| Crystal | Symmetry | Functional | Result |
|---|---|---|---|
| SrZrO3 | Imma | r2SCAN | 11 component of the elastic stiffness tensor in Voigt notation 279 GPa; 12 component of the elastic stiffness tensor in Voigt notation 72.9 GPa; 13 component of the elastic stiffness tensor in Voigt notation 114 GPa; 22 component of the elastic stiffness tensor in Voigt notation 289 GPa; 23 component of the elastic stiffness tensor in Voigt notation 95.3 GPa; 33 component of the elastic stiffness tensor in Voigt notation 318 GPa |
| CaY3Rh4 | P4/mmm | r2SCAN | 11 component of the elastic stiffness tensor in Voigt notation 158 GPa; 12 component of the elastic stiffness tensor in Voigt notation 83.1 GPa; 13 component of the elastic stiffness tensor in Voigt notation 77.3 GPa; 33 component of the elastic stiffness tensor in Voigt notation 160 GPa; 44 component of the elastic stiffness tensor in Voigt notation 37.3 GPa; 66 component of the elastic stiffness tensor in Voigt notation 43.2 GPa |